compound & system & method & remark & result \\
\hline
free-standing (001) slab of polar orthorhombic (Pca21) HfO$_{2}$ with 4 cation layers & after in-plane cell relaxation, using pre-relaxation areas, no surface passivation, c as polar axis, P+ and P− faces as cut & one-shot HSE06 on r2SCAN+rVV10 orbitals and geometries & not checked against measurements; the film left that phase as it relaxed, and what it became depends on the search & surface excess energy per unit area relative to the parent crystal, averaged over both sides 1.020 J m⁻²; energy with respect to the bulk monoclinic (P21/c) phase 488.8 meV per cation \\
free-standing (111) slab of polar orthorhombic (Pca21) Hf$_{0.5}$Zr$_{0.5}$O$_{2}$ with 3 cation layers & polar c axis, layer-by-layer Hf/Zr ordering, 4 adsorbed H$_{2}$O per face per 45 Å² surface unit cell & PBEsol on r2SCAN+rVV10 geometries & not checked against measurements; includes the effect of the field from its faces' net charge & slab energy in excess of the bulk crystal and free H$_{2}$O at 0 K, divided by the total area of both surfaces -0.342 J m⁻²; E$_{form}$ from bulk monoclinic P21/c and free molecular H$_{2}$O at 0 K -106.1 meV per cation \\
isolated slab with 8 metal-atom layers built from bulk P42/nmc ZrO$_{2}$ in the (100) orientation & indexed using lattice parameters 3.6, 3.6 and 5.2 Å, applied biaxial strain of -1.5%, nothing adsorbed & r2SCAN+rVV10 & not checked against measurements; the film left that phase as it relaxed, and what it became depends on the search & slab excess energy over the equally strained bulk, divided by the combined area of both faces 1.593 J m⁻²; energy relative to the unstrained bulk monoclinic (P21/c) phase 527.0 meV per cation; size of the vacuum-level shift from one face to the other 0.00 eV \\